bare Si(100), with buckled dimers (p(2×2)), band of the Mo-O stretch of O bonded to Mo (one mode per cell) at the reacting site after the step MoO2Cl2 → MoO2Cl* + Cl*, 1.2 nm² cell by r2SCAN+rVV10 (remark: not checked against measurements; this method's intensities are noisy on Si and Ge, and weak ones by twofold or more; the product may have lower forms) => integrated IR absorption intensity per cell, polarised along the surface normal 77 km/mol
alpha-cristobalite SiO2 (101) surface carrying 4.9 × 10¹⁴ single silanols/cm², band of the O-H stretch of hydrogen-bonded OH bonded to Si (one mode per cell) at the reacting site after the step Hf-O-H* + SiH3(NiPr2) → Hf-O-SiH3* + HNiPr2 (earlier: HfCl4 binds at O-H and loses Cl as HCl, then H2O replaces the grafted group's Cl with OH, releasing HCl (three times)), computational cell 1.6 nm² in area by GGA-PBEsol (remark: not checked against measurements; the product may have lower forms; rough, from few k-points) => IR band intensity per simulation cell (sum over both field directions parallel to the surface) 1600 km/mol
bare (0001)-oriented β-Si3N4 surface, band of the antisymmetric C-H stretch of CH3 bonded to N (mixed with the symmetric C-H stretch of CH3 bonded to C; the lower in wavenumber of 2 such; 2 modes per cell) at the reacting site after the step Hf(NEtMe)4 → Hf(NEtMe)3* + NEtMe*, computational cell 1.5 nm² in area by rev-vdW-DF2 (remark: not checked against measurements; the product may have lower forms) => integrated IR absorption intensity per cell, polarised along the surface normal 2.5 km/mol